Simulation summary

1. rhombohedral Ca₂MgTe₂I₂ [R3̄m]: HSE06+D3 V/N 31.7 Å3/atom
2. RbHTe [R3m]: PBEsol D_calc 3.57 g/cc
3. trigonal ordered Sc₀.₄Ga₀.₆N [P3m1]: r2SCAN net spin moment 0.00 Bohr magnetons per atom
4. NASICON-type RbSn₂(PO₄)₃: r2SCAN, quasi-harmonic to first order average linear CTE at room temperature (r2SCAN) 7.0 ppm/K, r²SCAN mean coefficient of linear thermal expansion (CLTE) between 300 and 1000 K 8.6 ppm/K, thermodynamic Gruneisen parameter γth at room temperature from the r2SCAN meta-GGA 0.62, αV BT (300 K, r²SCAN) 1.26 MPa/K, r2SCAN a-axis CTE at room temperature 9.5 ppm/K, linear thermal expansion coefficient along the b axis at room temperature (r2SCAN) 9.5 ppm/K